Simulation summary

Formula	System	Method	Remark	Result
polar orthorhombic (Pca21) Hf0.5Zr0.5O2 with Y on 6.25% of the cation sites, Sc on 6.25% of the cation sites and compensating vacancies on 3.12% of the O sites	stress-free, one quasi-random Hf14Zr14Y2Sc2O62 cell, uniform polarization reversal with the polar and spacer layers swapping roles	r²SCAN	not checked against measurements; the polar phase is strongly distorted	energy barrier for polarization reversal 38.8 meV per formula unit; energy offset of the reversed-polarization state from the starting state, without dopant migration 33.2 meV per formula unit; half of the polarisation reversal 2P_s along the c-axis 35.9 μC cm⁻²
La-substituted wurtzite AlN (8.33% cation-site substitution)	stress-free, one quasi-random Al44La4N48 cell, lowest unconstrained path found for polarization reversal in 48 formula units	LDA	not checked against measurements	energy barrier for polarization reversal 60.8 meV per formula unit
wz-AlN:Mg,V with 4.17% Mg and 2.08% V as percentages of all cation sites	stress-free, one quasi-random Al45Mg2VN48 cell, uniform polarization reversal through the layered hexagonal structure	r²SCAN+rVV10	not checked against measurements	energy barrier for polarization reversal 194.8 meV per formula unit; energy offset of the reversed-polarization state from the starting state, without dopant migration 0.8 meV per formula unit; half of the polarisation reversal 2P_s along the c-axis 133.5 μC cm⁻²
V- and N-doped o-HfO₂ (Pca2₁), V on 6.25% of cation sites and N on 3.12% of anion sites	stress-free, one quasi-random Hf30V2O62N2 cell, uniform polarization reversal with the polar and spacer layers swapping roles	LDA	not checked against measurements	energy barrier for polarization reversal 102.8 meV per formula unit; energy offset of the reversed-polarization state from the starting state, without dopant migration 20.5 meV per formula unit; half of the polarisation reversal 2P_s along the c-axis 54.0 μC cm⁻²
noncentrosymmetric orthorhombic Pca2₁ polymorph of HfO₂	(111) film at -1% biaxial strain, uniform polarization reversal with the polar and spacer layers swapping roles	r²SCAN	not checked against measurements; another path to the same state is lower	energy barrier for polarization reversal 71.9 meV per formula unit
polar orthorhombic (Pca21) Hf0.5Zr0.5O2 with Al on 6.25% of the cation sites and compensating vacancies on 1.56% of the O sites	(001) film at -1% biaxial strain, one quasi-random Hf15Zr15Al2O63 cell, uniform polarization reversal with oxygen crossing the cation planes, through Pbcm	r²SCAN	not checked against measurements	energy barrier for polarization reversal 148.0 meV per formula unit; energy offset of the reversed-polarization state from the starting state, without dopant migration 13.1 meV per formula unit; half of the polarisation reversal 2P_s along the c-axis 72.6 μC cm⁻²
Pca2₁ Hf₀.₅Zr₀.₅O₂ with 6.25% Ti on the cation sites	(001) film at -3% biaxial strain, one quasi-random Hf15Zr15Ti2O64 cell, uniform polarization reversal with the polar and spacer layers swapping roles	r²SCAN+rVV10	not checked against measurements	energy barrier for polarization reversal 73.2 meV per formula unit; energy offset of the reversed-polarization state from the starting state, without dopant migration 0.2 meV per formula unit; half of the polarisation reversal 2P_s along the c-axis 65.3 μC cm⁻²
HfO₂ in the polar orthorhombic Pca2_1 structure with Al replacing 12.5% and Ti replacing 6.25% of the cations, charge-balanced by vacancies on 3.12% of the O sites	stress-free, one quasi-random Hf26Al4Ti2O62 cell, uniform polarization reversal with oxygen crossing the cation planes, through Pbcm	HSE06 on r²SCAN+rVV10 geometries	not checked against measurements; the polar phase is strongly distorted	energy barrier for polarization reversal 196.1 meV per formula unit
Pca2₁ HfO₂ with 12.5% Te on the cation sites	stress-free, one quasi-random Hf28Te4O64 cell, uniform polarization reversal with the polar and spacer layers swapping roles	HSE06 on r²SCAN+rVV10 geometries	not checked against measurements; may be too low, as this method's own top may lie elsewhere	energy barrier for polarization reversal 39.5 meV per formula unit
Al- and F-doped o-HfO₂ (Pca2₁), Al on 6.25% of cation sites and F on 3.12% of anion sites	stress-free, one quasi-random Hf30Al2O62F2 cell, lowest unconstrained path found for polarization reversal in 32 formula units	HSE06 on r²SCAN+rVV10 geometries	not checked against measurements	energy barrier for polarization reversal 58.9 meV per formula unit
Pca2₁ ZrO₂ with 6.25% Ti on the cation sites	(111) film at -2% biaxial strain, one quasi-random Zr30Ti2O64 cell, uniform polarization reversal with oxygen crossing the cation planes, through Pbcm	HSE06 on r²SCAN+rVV10 geometries	not checked against measurements	energy barrier for polarization reversal 130.1 meV per formula unit
Er-substituted wurtzite AlN (16.7% cation-site substitution)	stress-free, one quasi-random Al40Er8N48 cell, uniform polarization reversal through the layered hexagonal structure	r²SCAN	not checked against measurements	energy barrier for polarization reversal 240.2 meV per formula unit; energy offset of the reversed-polarization state from the starting state, without dopant migration 4.4 meV per formula unit; half of the polarisation reversal 2P_s along the c-axis 120.8 μC cm⁻²
Mg-substituted wurtzite ZnO (33.3% cation-site substitution)	(0001) film at +2% biaxial strain, one quasi-random Zn32Mg16O48 cell, uniform polarization reversal through the layered hexagonal structure	GGA-PBEsol	not checked against measurements	energy barrier for polarization reversal 103.9 meV per formula unit; energy offset of the reversed-polarization state from the starting state, without dopant migration -0.1 meV per formula unit
wurtzite-type AlN containing Si at 6.25% of cation sites and charge-balancing cation vacancies at 2.08% of cation sites	stress-free, one quasi-random Al44Si3N48 cell, lowest unconstrained path found for polarization reversal in 48 formula units	LDA	not checked against measurements	energy barrier for polarization reversal 70.2 meV per formula unit
polar orthorhombic (Pca21) ZrO2 with Ba on 3.12% of the cation sites and compensating vacancies on 1.56% of the O sites	stress-free, one quasi-random Zr31BaO63 cell, lowest unconstrained path found for polarization reversal in 32 formula units	r²SCAN	not checked against measurements	energy barrier for polarization reversal 43.6 meV per formula unit
Pca2₁ ZrO₂ with 6.25% Ce on the cation sites	(001) film at -3% biaxial strain, one quasi-random Zr30Ce2O64 cell, lowest unconstrained path found for polarization reversal in 32 formula units	GGA-PBEsol	not checked against measurements; the path passes a structure below both polar states	energy barrier for polarization reversal 29.3 meV per formula unit
Hf₀.₅Zr₀.₅O₂ (polar orthorhombic Pca2₁) doped with Sc on 6.25% of the cation sublattice and charge-balanced by vacancies on 1.56% of O sites	(001) film at -1% biaxial strain, one quasi-random Hf15Zr15Sc2O63 cell, uniform polarization reversal with the polar and spacer layers swapping roles	r²SCAN	not checked against measurements	energy barrier for polarization reversal 55.4 meV per formula unit; energy offset of the reversed-polarization state from the starting state, without dopant migration 15.2 meV per formula unit; half of the polarisation reversal 2P_s along the c-axis 51.2 μC cm⁻²
Nb- and N-doped o-HfO₂ (Pca2₁), Nb on 6.25% of cation sites and N on 3.12% of anion sites	stress-free, one quasi-random Hf30Nb2O62N2 cell, uniform polarization reversal with the polar and spacer layers swapping roles	r²SCAN	not checked against measurements	energy barrier for polarization reversal 53.7 meV per formula unit; energy offset of the reversed-polarization state from the starting state, without dopant migration 0.6 meV per formula unit; half of the polarisation reversal 2P_s along the c-axis 52.7 μC cm⁻²
wz-AlN:Zn,V with 25% Zn and 12.5% V as percentages of all cation sites	stress-free, one quasi-random Al30Zn12V6N48 cell, uniform polarization reversal through the layered hexagonal structure	r²SCAN+rVV10	not checked against measurements	energy barrier for polarization reversal 182.2 meV per formula unit; energy offset of the reversed-polarization state from the starting state, without dopant migration -4.2 meV per formula unit; half of the polarisation reversal 2P_s along the c-axis 133.2 μC cm⁻²
Lu-substituted wurtzite Al₀.₇₅Sc₀.₂₅N (4.17% cation-site substitution)	stress-free, one quasi-random Al34Sc12Lu2N48 cell, uniform polarization reversal through the layered hexagonal structure	r²SCAN+rVV10	not checked against measurements	energy barrier for polarization reversal 120.9 meV per formula unit; energy offset of the reversed-polarization state from the starting state, without dopant migration 6.6 meV per formula unit; half of the polarisation reversal 2P_s along the c-axis 114.1 μC cm⁻²
polar orthorhombic (Pca21) Hf0.5Zr0.5O2 with La on 6.25% of the cation sites and compensating vacancies on 1.56% of the O sites	stress-free, one quasi-random Hf15Zr15La2O63 cell, uniform polarization reversal with oxygen crossing the cation planes, through Pbcm	r²SCAN	not checked against measurements	energy barrier for polarization reversal 146.6 meV per formula unit; energy offset of the reversed-polarization state from the starting state, without dopant migration 6.1 meV per formula unit; half of the polarisation reversal 2P_s along the c-axis 66.7 μC cm⁻²
polar orthorhombic (Pca21) ZrO2 with Ca on 3.12% of the cation sites and Ta on 6.25% of the cation sites	stress-free, one quasi-random Zr29Ta2CaO64 cell, lowest unconstrained path found for polarization reversal in 32 formula units	r²SCAN+rVV10	not checked against measurements	energy barrier for polarization reversal 34.6 meV per formula unit
Pca2₁ ZrO₂ with 6.25% Ge on the cation sites	(001) film at -1% biaxial strain, one quasi-random Zr30Ge2O64 cell, uniform polarization reversal with oxygen crossing the cation planes, through Pbcm	LDA	not checked against measurements	energy barrier for polarization reversal 129.5 meV per formula unit; energy offset of the reversed-polarization state from the starting state, without dopant migration 0.5 meV per formula unit; half of the polarisation reversal 2P_s along the c-axis 74.7 μC cm⁻²
La-substituted wurtzite Al₀.₇₅Sc₀.₂₅N (8.33% cation-site substitution)	(0001) film at +2% biaxial strain, one quasi-random Al32Sc12La4N48 cell, uniform polarization reversal through the layered hexagonal structure	GGA-PBEsol	not checked against measurements	energy barrier for polarization reversal 183.8 meV per formula unit; energy offset of the reversed-polarization state from the starting state, without dopant migration 22.4 meV per formula unit; half of the polarisation reversal 2P_s along the c-axis 96.3 μC cm⁻²